DFT results

Crystal  Space group  Case  Theory  Remark  Result
CaCu₂Al  R3m  (112̄0) surface, 10.4 Å thick film  DFT-PBEsol  -  work function φ 3.86 eV
CdHg₃Se₃Te  R3m  neutral Cd vacancy (V(Cd)), vs. pure elements, 32 atoms/cell  DFT-HSE06  doubtful: it includes the strain energy of another functional's geometry  E_f 3.42 eV
Zr₅Rh₂Pt  Fmmm  Au at the Rh position (Au(Rh)), 1/8 substitution  r2SCAN+rVV10  -  density of states within about 0.4 eV of the Fermi energy 1.018 states/eV per atom
Sc₂Ge₂Se₅  Cm  -  DFT-r2SCAN  -  length of lattice vector a 12.44 Å; cell parameter along the b axis 5.519 Å; lattice parameter c 8.814 Å
Ni3Ge4  C2/m  -  DFT-r2SCAN  -  length of lattice vector a 11.20 Å; cell parameter along the b axis 3.739 Å; lattice parameter c 4.817 Å; mass per unit volume 7.888 g cm⁻³; mean nearest-neighbor separation 2.387 Å; lattice parameter β (conventional cell) 103.2 degrees
EuCuGa3  I4mm  (100) surface, 6.3 Å film  DFT-HSE06  not the ground state  spin polarisation in the vicinity of the Fermi level 1.13 %; largest local spin magnetic moment μ_spin 6.971 μ_B
Y₂GaAu  Amm2  -  PET-OMAD-S (machine-learned potential)  doubtful: the cell and its end members may not have kept one structure  ΔE_mix vs. Cmcm YGa and Cmcm YAu 21.15 meV atom⁻¹
Ca₂AuCuP₂  P6̄m2  neutral P vacancy (V(P)) (next to 3 Cu), vs. pure elements, 24 atoms/cell  DFT-HSE06  doubtful: it includes the strain energy of another functional's geometry  E_f 4.02 eV